Computed values

- orthorhombic indium monosulfide (Pnnm), (001)-oriented surface, 7.9 Å film: PBEsol surface formation energy 0.4 J m⁻²
- ZrGe (Pnma), (100) surface, 10.6 Å film: PBE surface formation energy 2.0 J m⁻²
- ZrCu$_{2}$Cd (Fm$\bar{3}$m), (110)-oriented surface, 4.5 Å film: SevenNet-0 (machine-learned potential) surface formation energy 1.2 J m⁻²
- Fe$_{2}$PtPd (Pmmm), (110)-oriented surface, 6.5 Å film: revPBE (remark: doubtful: it includes the strain energy of another functional's geometry) surface formation energy 1.5 J m⁻²
- half-Heusler LuPtBi (F-43m), (110) surface, 11.5 Å film: PBE (remark: doubtful: it includes the strain energy of another functional's geometry) surface formation energy 1.0 J m⁻²
- HZO (P2$_{1}$/m), (001)-oriented surface, 14.3 Å film: SevenNet-l3i5 (machine-learned potential) (remark: doubtful: the cells may differ in a second way, such as a distortion that only some of them made, so their differences needn't come from the stated change) surface formation energy 0.9 J m⁻²
- KMgAs (P4/nmm), (100)-oriented surface, 6.9 Å film: RPBE (remark: doubtful: it includes the strain energy of another functional's geometry) surface formation energy 0.5 J m⁻²
- RuNbO4 (Cmmm), (100) surface, 9.7 Å film: PBE (remark: doubtful: it includes the strain energy of another functional's geometry) surface formation energy 1.0 J m⁻²
- LaScSi (I4/mmm), (100)-oriented surface, 4.3 Å film: SevenNet-0 (machine-learned potential) surface formation energy 0.9 J m⁻²
- rock-salt ScSe (Fm-3m), (001) surface, 10.8 Å film: PBE (remark: doubtful: it includes the strain energy of another functional's geometry) surface formation energy 0.2 J m⁻²
- YScPb (I4/mmm), (100)-oriented surface, 9.0 Å film: PET-OMat-S (machine-learned potential) surface formation energy 1.0 J m⁻²
- InGaPAs (Cm), (010) surface, 10.3 Å film: PET-OMat-S (machine-learned potential) surface formation energy 0.5 J m⁻²